Simulation summary

crystal & space group & case & theory & remark & result \\
\hline
Al2 La1 Pt3 & P6/mmm & - & r2SCAN+SOC & - & average DOS within approximately ±0.4 eV of the Fermi level 0.353 states/eV per atom \\
Br6 Cs2 U1 & Fm$\bar{3}$m & - & PBEsol+SOC & - & magnetic moment 0.2 μB per atom \\
S1 Se7 Sn2 Ti2 & Cm & two-dimensional (2D) nanosheet, layer count 2 & DFT-r2SCAN & - & electron work function 6.0 eV \\
Au6 La1 Si2 & P4/mmm & - & DFT-HSE06 & - & average DOS within approximately ±0.4 eV of the Fermi level 0.290 states/eV per atom \\
Ir4 Nb5 Pd1 & P4/mmm & - & SevenNet-0 (machine-learned potential) & - & elastic stiffness constant C$_{44}$ 63.74 GPa; Hill-averaged Poisson ratio 0.407; aggregate compressional wave velocity V$_P$ 4.633 km s⁻¹; transverse acoustic velocity v$_T$ in polycrystalline form 1.835 km s⁻¹; elastic-constant Debye temperature T$_D$ 244.1 K \\
Cd1 K1 Sn1 Te4 Tl1 & I222 & (010) surface plane, 12.6 Å thick & optB88-vdW & - & ionisation energy 5.6 eV \\
Al6 Fe1 & Cmcm & - & DFT-r2SCAN & - & average DOS within approximately ±0.4 eV of the Fermi level 0.297 states/eV per atom \\
Cu3 In1 & I4/mmm & (100) surface plane, 9.5 Å thick & r2SCAN+SOC & doubtful: it includes the strain energy of another functional's geometry & surface formation energy 1.3 J m⁻² \\